DFT results

When C in place of Si close to the boundary between the SiO₂ film and the 4H-SiC(11̄00) substrate (0.3 Å from interface 2 inside the 4H-SiC, coordinated by 3 C and 1 O) is calculated with HISS (remark: one site in one model; shallow levels aren't counted; includes a wider rearrangement of the stack), the q(E_F = E_VBM), 4H-SiC is 2 e and the defect charge state with the Fermi level at the conduction band edge of 4H-SiC is 0.00 e.